Simulation summary

r2SCAN meta-GGA predicts that a substitutional silver impurity at the silicon site in Ba3SiO5 (I4/mcm) (substituted fraction x = 1/4) has a lattice parameter a of 7.284 Å, a c-axis length of 11.66 Å, a ⟨dNN⟩ (dopant site, 4-fold coordination) of 1.995 Å and a relative change in volume per atom of 2.969 %.
r2SCAN meta-GGA gives Ta3W3Mo (R3m) a lattice parameter a of 4.532 Å, a c-axis length of 19.59 Å, a crystallographic density Dx of 17.02 g/cm³, a nearest-neighbor distance averaged over all atoms of 2.771 Å and a separation of the closest pair of atoms of 2.767 Å.
HSE06 hybrid DFT gives a substitutional tin impurity at the silicon site in ilmenite-type ZnSiO3 (R-3) (doped with 7.14% tin) a lattice parameter a of 4.787 Å, a c-axis length of 13.86 Å, a ⟨dNN⟩ (dopant site, 6-fold coordination) of 2.010 Å and a relative change in volume per atom of 2.160 %.
r2SCAN meta-GGA gives Na2LiRhH6 (P-3m1) a lattice parameter a of 5.186 Å and a c-axis length of 4.956 Å.
r2SCAN meta-GGA gives ordered Cs0.75Na0.25Pb (P2_1/m) a lattice parameter a of 7.447 Å, a lattice parameter b of 11.16 Å and a c-axis length of 9.505 Å.
r2SCAN+D3(BJ) predicts that a substitutional gallium impurity at the selenium site (site 2 of 2) in 3R-InSe (substituted fraction x = 1/14) has a lattice parameter a of 4.077 Å, a c-axis length of 24.68 Å, a ⟨dNN⟩ (dopant site, 3-fold coordination) of 2.613 Å and a relative change in volume per atom of -0.120 %.
r2SCAN meta-GGA gives Rh3CoGa4 (P4/mmm) a lattice parameter a of 2.967 Å, a c-axis length of 11.92 Å, a crystallographic density Dx of 10.23 g/cm³, a nearest-neighbor distance averaged over all atoms of 2.551 Å and a separation of the closest pair of atoms of 2.500 Å.
r2SCAN meta-GGA gives a substitutional bismuth impurity at the antimony site in In4P2AsSb (P-4m2) (substituted fraction x = 1/4) a lattice parameter a of 4.335 Å, a c-axis length of 12.25 Å, a ⟨dNN⟩ (dopant site, 4-fold coordination) of 2.832 Å and a relative change in volume per atom of 0.566 %.
r2SCAN meta-GGA gives a substitutional gold impurity at the copper site in Ca2Pt3CuGa4 (P-4m2) (substituted fraction x = 1/4) a lattice parameter a of 4.269 Å, a c-axis length of 10.26 Å, a ⟨dNN⟩ (dopant site, 4-fold coordination) of 2.590 Å and a relative change in volume per atom of 0.793 %.
r2SCAN meta-GGA gives a substitutional tin impurity at the cobalt site in RhCo8S8 (I4/mmm) (substituted fraction x = 1/16) a lattice parameter a of 7.020 Å, a c-axis length of 9.940 Å, a ⟨dNN⟩ (dopant site, 4-fold coordination) of 2.500 Å and a relative change in volume per atom of 3.748 %.
r2SCAN meta-GGA predicts that a substitutional palladium impurity at the ruthenium site in Ru3Pt (P6_3/mmc) (substituted fraction x = 1/18) has a lattice parameter a of 5.452 Å, a c-axis length of 4.341 Å, a ⟨dNN⟩ (dopant site, 12-fold coordination) of 2.728 Å and a relative change in volume per atom of 0.457 %.
r2SCAN meta-GGA gives a substitutional cadmium impurity at the gallium site (site 2 of 3) in Ba2Au3Ga4Ge (C222) (substituted fraction x = 1/12) a lattice parameter a of 6.554 Å, a lattice parameter b of 6.621 Å, a c-axis length of 10.60 Å, a ⟨dNN⟩ (dopant site, 4-fold coordination) of 2.794 Å and a relative change in volume per atom of 1.058 %.